Within SG4, the neutral gold vacancy (site 2 of 2) in Au2 Ba6 P1 Pt1 (R3, No. 146) (40-atom cell) is found to have a density of states within about 0.4 eV of the Fermi level of 0.792 states/eV per atom. Tin incorporated on the gallium sublattice (6-fold site) in Cu2 Ga9 Y3 (C2/m, No. 12) (1 in 18) was studied in optPBE-vdW, where its density of states within about 0.4 eV of the Fermi level equals 0.317 states/eV per atom. Within DFT-r2SCAN, Ni1 Rh4 Si2 (R-3m, No. 166) is found to have a density of states within about 0.4 eV of the Fermi level of 0.740 states/eV per atom. A neutral lanthanum interstitial in Ga3 In1 La2 Ni4 (P-4m2, No. 115) (30-atom cell) was studied in DFT-r2SCAN, where its density of states within about 0.4 eV of the Fermi level equals 0.584 states/eV per atom. The neutral magnesium vacancy in Mg1 Pd4 Ti2 Zn1 (R-3m, No. 166) (32-atom cell) was studied in N12, where its density of states within about 0.4 eV of the Fermi level equals 0.937 states/eV per atom. Within OFR2, Bi1 Hf9 Si5 (Cmmm, No. 65) (close pair) is found to have a density of states within about 0.4 eV of the Fermi level of 0.605 states/eV per atom. Within DFT-HSE06, indium incorporated on the titanium sublattice (next to 10 Pd and 4 Ti) in Pd5 Ti3 (P4/mmm, No. 123) (1 in 12) is found to have a density of states within about 0.4 eV of the Fermi level of 0.518 states/eV per atom. Within DFT (LDA), a neutral Ta vacancy in HfTaAl4 (F-43m) (24-atom cell) is found to have a density of states within about 0.4 eV of the Fermi level of 0.520 states/eV per atom.